compound	space group	functional	remark	enthalpy of formation [eV atom⁻¹]
orthorhombic TiZr3N4	Pmmm	PBEsol	-	-1.89
WV3C4	P-6m2	BEEF-vdW	-	-0.10
monoclinic Li2ThGeSeS3	Pm	PET-MAD-S 1.6 (machine-learned potential)	-	-1.44
monoclinic CrAuSe4	P2/m	MACE-MPA-0 (machine-learned potential)	-	-0.27
cubic Sc2AlIn	Fm-3m	AM05	-	-0.44
rhombohedral NaIrSe2	R3m	PBEsol	-	-0.57
Mg2GeO4	Cmc21	LDA	doubtful: it includes the strain energy of another functional's geometry	-2.66
TaRu3Ga2	P4/mmm	PET-MAD-S 1.6 (machine-learned potential)	-	-0.49
trigonal WHfSe3Te	P3m1	OFR2	doubtful: it includes the strain energy of another functional's geometry	-0.68
orthorhombic CaAu2	Imma	HSE06	doubtful: it includes the strain energy of another functional's geometry	-0.67
orthorhombic ScRuGa	Imma	LDA	doubtful: it includes the strain energy of another functional's geometry	-0.59
orthorhombic Ca2Pt3Au3Al4	Cmmm	MS-PBEl	-	-0.85
hexagonal SnMoS2Se2	P-6m2	r²SCAN+rVV10	-	-0.48
tetragonal Na2RaSiS4	I-42m	r2SCAN	-	-1.53
orthorhombic BiNbO4	Pbcn	PBEsol	-	-2.17
tetragonal Ti5TaIr2	P-4m2	r2SCAN	-	-0.61
tetragonal YTiN	P4/nmm	rSCAN	doubtful: it includes the strain energy of another functional's geometry	-1.31
BaEu4Na	P4/mmm	PET-OMat-S (machine-learned potential)	-	0.04
hexagonal HgP2	P6_3/mmc	optB88-vdW	-	0.01
orthorhombic Cs2RbKH4	Cmmm	PBEsol	-	-0.18
Ca3STe2	P-3m1	LDA	-	-1.89
hexagonal Hf4O2AsTe	P-6m2	r²SCAN+D3(BJ)	-	-1.45
Hf2TiSSe5	Cm	r²SCAN+D3(BJ)-ATM	-	-1.51
MgAuZn2	I4/mmm	HSE06	-	-0.27
rhombohedral Zr2Pt3In2	R-3m	r2SCAN	-	-0.84
SnSi7C2Ge6	Imm2	PBEsol	-	0.33
ZnIn2SnAs4	I-42m	LDA	-	-0.18
tetragonal RbAlO2	I-42d	PBEsol	-	-2.61
orthorhombic Zr4Pd4Li3Ag	Imm2	PET-OMat-S (machine-learned potential)	-	-0.37
tetragonal InGa4Sb5	I-4m2	SevenNet-l3i5 (machine-learned potential)	-	-0.12
rhombohedral CaHfN2	R-3m	PBEsol	-	-0.98
monoclinic AgNb3O8	C2/c	r²SCAN+D3(BJ)-ATM	doubtful: it includes the strain energy of another functional's geometry	-2.56